Relaxed structures from a DFT study of Ru(EtCp)2 adsorbed on α-cristobalite SiO2(101) with 2.4 OSiMe3 and 2.4 OH per nm²

They can include metastable forms and reference structures, such as a clean host or a free molecule. Learned potentials proposed many of the starting structures, and made any amorphous part.

A slab (C26H66O64RuSi36), relaxed in r2SCAN+rVV10 with the first 40 atoms held:
193
Lattice="12.8567 0 0 -2.0524 12.6918 0 0 0 36" pbc="T T F"
H 7.08 2.814 5
H 3.353 5.987 5
H -0.375 9.16 5
H 8.755 12.333 5
H 1.73 0.184 5.474
H 10.859 3.357 5.474
H 7.132 6.53 5.474
H 3.405 9.703 5.474
O 5.86 1.102 6.332
O 2.133 4.275 6.332
O 11.262 7.448 6.332
O 7.535 10.621 6.332
Si 6.589 2.542 6.355
Si 2.862 5.715 6.355
Si -0.866 8.888 6.355
Si 8.264 12.061 6.355
Si 2.254 0.294 6.843
O 9.267 0.518 6.773
Si 11.383 3.467 6.843
O 5.539 3.691 6.773
Si 7.656 6.64 6.843
O 1.812 6.864 6.773
Si 3.929 9.813 6.843
O 10.941 10.037 6.773
O 0 2.816 6.898
O 9.129 5.989 6.898
O 5.402 9.162 6.898
O 1.675 12.335 6.898
Si 5.232 0.017 7.345
O 2.383 1.84 7.29
Si 1.505 3.19 7.345
O 11.512 5.013 7.29
Si 10.634 6.363 7.345
O 7.785 8.186 7.29
Si 6.907 9.536 7.345
O 4.058 11.358 7.29
O 7.806 2.577 7.414
O 4.078 5.75 7.414
O 0.351 8.923 7.414
O 9.48 12.096 7.414
Si 9.103 1.723 7.831
Si 5.377 4.892 7.847
Si 1.647 8.067 7.842
O 10.411 2.67 7.866
O 6.681 5.846 7.865
O 2.956 9.014 7.866
Si 10.778 11.234 7.856
O -0.774 12.189 7.865
O 5.271 0.63 8.837
O 1.551 3.803 8.845
O 10.686 6.998 8.832
O 6.918 10.157 8.847
O 8.869 1.126 9.303
O 5.188 4.297 9.335
O 1.418 7.484 9.327
O 10.59 10.639 9.347
O 9.587 5.072 10.193
Si 4.837 0.2 10.329
O 0.502 1.881 10.274
Si 1.129 3.369 10.342
Si 10.24 6.548 10.316
O 5.833 8.248 10.256
Si 6.487 9.724 10.345
O 2.12 11.418 10.281
O 11.099 0.584 10.61
Si 9.606 1.171 10.732
O 3.604 6.921 10.685
O 7.366 3.777 10.77
Si 5.855 4.339 10.807
Si 2.11 7.52 10.783
O -0.116 10.106 10.81
Si -1.628 10.671 10.837
O 3.733 1.237 10.882
O 0.013 4.386 10.917
O 9.131 7.57 10.889
O 5.395 10.741 10.973
O 6.121 0.266 11.301
Si 12.546 0.892 11.267
O 9.697 2.682 11.309
O 2.394 3.433 11.342
Si 8.88 4.073 11.254
O 11.504 6.573 11.318
Si 5.075 7.239 11.271
O 7.76 9.756 11.332
Si 1.384 10.422 11.33
O 5.904 5.857 11.381
O 2.198 9.024 11.379
O -1.57 12.186 11.409
O 8.745 0.253 11.726
O 4.98 3.41 11.788
O 1.243 6.599 11.777
O 10.335 9.745 11.813
Si 3.631 2.522 11.856
Si -0.099 5.703 11.853
Si 8.987 8.853 11.871
Si 5.321 12.101 11.855
O 12.417 1.522 12.755
H 12.068 2.414 12.845
O 8.967 4.691 12.752
O 5.021 7.855 12.773
O 1.424 11.024 12.837
H 8.439 5.47 12.95
H 4.584 8.704 12.895
H 1.13 11.928 12.989
O 3.397 1.994 13.356
O -0.299 5.25 13.381
O 8.703 8.341 13.362
O 5.144 11.798 13.423
H 7.663 2.242 13.474
H -0.163 8.292 13.79
H 5.997 1.875 13.922
H 6.596 6.099 13.891
H 10.967 7.936 13.91
H 3.473 5.035 13.991
H 9.939 0.592 14.192
H 6.356 9.915 14.162
C 7.03 1.839 14.269
H 10.002 11.779 14.306
H -1.119 12.044 14.281
C -0.934 7.838 14.422
H 0.793 3.412 14.47
H 4.989 4.288 14.499
Si 7.565 0.109 14.713
H 11.101 10.445 14.661
Si 3.143 2.715 14.844
C 3.932 4.401 14.754
Si -0.457 6.087 14.816
C 7.188 6.322 14.782
Si 7.89 8.048 14.778
C 10.936 11.514 14.801
H 7.939 5.543 14.927
C 9.402 0.14 15.03
H 0.912 1.728 14.968
C 6.532 9.291 15.037
H 7.127 2.514 15.125
C 1.312 2.728 15.143
H 1.936 6.624 15.082
H 10.199 5.05 15.232
H 7.77 11.841 15.201
H -0.98 8.422 15.345
H 5.592 8.793 15.281
H 6.497 6.251 15.628
H 0.443 10.23 15.644
H 3.872 4.932 15.706
C 1.158 6.215 15.732
C 11.148 5.093 15.772
H 9.611 0.745 15.918
H 11.516 4.067 15.862
H 6.787 9.951 15.869
H 3.522 11.999 15.91
H 3.619 0.645 16.107
H 5.028 1.715 16.12
H 1.517 5.275 16.146
C 3.941 1.687 16.162
H 1.081 3.01 16.174
H 9.835 7.405 16.18
C 9.079 8.187 16.198
H 9.589 9.153 16.226
C 4.578 12.111 16.161
C 10.897 11.896 16.276
H 12.717 0.27 16.368
H 4.96 11.128 16.44
H 1.022 6.923 16.556
C 0.421 10.809 16.554
H 10.963 5.465 16.781
H 10.075 11.374 16.774
H 6.695 0.07 17.036
C -0.665 11.633 16.998
H 3.634 2.058 17.145
H 8.513 8.078 17.128
H 2.444 10.42 17.431
C 1.49 10.918 17.496
H 11.615 7.495 17.637
C -0.248 12.252 18.222
C -1.066 8.08 18.526
Ru -0.237 10.097 18.526
C 1.079 11.817 18.528
H 1.214 0.259 18.797
H 9.859 9.184 18.797
H 1.026 7.522 19.102
C 10.86 8.973 19.14
C 0.132 8.093 19.301
H 1.67 12.121 19.378
C -1.381 9.548 20.298
C -0.062 8.995 20.392
H 10.048 11.049 20.725
H 0.668 9.226 21.152
H -0.535 12.032 21.228
C 10.814 10.482 21.262
H 10.281 9.889 22.016
C -1.085 11.439 21.961
H -0.356 10.899 22.567
H -1.626 12.117 22.623
